r2SCAN+rVV10 predicts that SiH₂I₂(ads) on surface-fluorinated monoclinic-phase ZrO₂(-111) with 18.0 F per 100 Å² (coverage 0.75 per nm², intact) (remark: the surface is metastable, as it has a lower form) has a closest nonbonded contact between adsorbate I and surface Zr of 4.00 Å, a maximum adsorption-induced I–Si bond length change of 0.022 Å and a maximum adsorption-induced Si–H bond length change of -0.002 Å. transition-state theory on r2SCAN+rVV10 gives the reaction HfCl4 → HfCl3* + Cl* (dissociative adsorption) on W(110) surface, no adsorbates or surface termination groups (1.13 nm² cell) (remark: this method missed its lab check on barriers; a lower path may exist) a common logarithm of the rate constant in s⁻¹ for the adsorbed reactant to cross the barrier at 100 °C of 11.3, a common logarithm of the rate constant in s⁻¹ for the adsorbed reactant to cross the barrier at 200 °C of 11.5, a common logarithm of the rate constant in s⁻¹ for the adsorbed reactant to cross the barrier at 300 °C of 11.6 and a common logarithm of the rate constant in s⁻¹ for the adsorbed reactant to cross the barrier at 400 °C of 11.7. r2SCAN+rVV10 predicts that iPrOH adsorbed on bare Ti(0001) (coverage 0.84 per nm², intact) (remark: this method missed its lab check; the slab's magnetism is unchecked; the slab's magnetism is probably much exaggerated; at best metastable, as a reacted form is lower in r2SCAN+rVV10) has a binding energy to the surface (negative if bound) of -1.03 eV. r2SCAN-D4//ωB97X-D3(BJ) predicts that the gas-phase dissociative ionization e⁻ + GaH2(OiPr) → GaH2⁺ + OiPr + 2 e⁻ (remark: not checked against measurements) has a thermochemical threshold at 0 K of 11.05 eV.